First-principles data

Formula; System; Functional; Remark; Result
surface-fluorinated monoclinic HfO2(001) bearing 7.6 bridging fluorine atoms per square nanometer; "surface Hf atom (bonded to 4 O and 2 F, and to F of the adsorbate; 0.9 Å below the adsorbate-free surface's top heavy atom) beside reacted HF (split into F (on Hf) and H (on O)), adsorbate coverage of 0.95 per nm²"; PBEsol ΔSCF on r2SCAN+rVV10 geometries; "its lab check passed, but had no case like this; one of several forms of this termination; the surface is metastable, as it has a lower form; other products may be lower; less sure for a transition metal in a compound"; binding energy offset of the hafnium 4f7/2 photoemission peak from the substrate's own peak 0.47 eV
amorphous SiO2 bearing 4.1 OH groups per square nanometer; Hf atom (bonded to 4 Br, and to 2 O of the surface) of intact adsorbed HfBr4, adsorbate coverage of 0.69 per nm²; HSE06 ΔSCF on r2SCAN+rVV10 geometries; "not checked against measurements; one small patch, and a learned potential made the glass; the surface is metastable, as it has a lower form; less sure for a transition metal in a compound"; Hf 4f7/2 core-level shift with respect to Hf bound to 4 Br atoms in gaseous HfBr4 -0.96 eV
Si(111), with one OH on each top Si atom; "Hf atom (in Cl3Hf; bonded to 3 Cl, and to 3 O of the surface) of the adsorbed product of the step O-H* + HfCl4 → O-HfCl3* + HCl, coverage 0.87 per nm²"; PBEsol ΔSCF on r2SCAN+rVV10 geometries; "not checked against measurements; an idealized termination; the product may have lower forms; less sure, as electrons probably drifted into a level that the hole pulls down; less sure for a transition metal in a compound"; Hf 4f7/2 core-level shift with respect to Hf bound to 4 Cl atoms in gaseous HfCl4 -2.95 eV